Simulation summary

With HSE06-D3(BJ)//r2SCAN+rVV10, we obtain for the reaction O-Si(NMe2)3* + NH3 → O-Si(NH2)(NMe2)2* + HNMe2 (co-reactant's ligand exchange; following O-H* + Si(NMe2)4 → O-Si(NMe2)3* + HNMe2; the grafted Si is bonded to one O of the surface) on α-cristobalite SiO2(101) with 4.9 single silanols per nm² (1.63 nm² cell) (remark: r2SCAN+rVV10 missed its lab check on barriers; a higher saddle may lie on the way) an activation barrier (from the adsorbed state) of 1.55 eV, a transition-state energy (relative to the separated reactants) of 0.88 eV and a reverse barrier (from the adsorbed products) of 1.51 eV.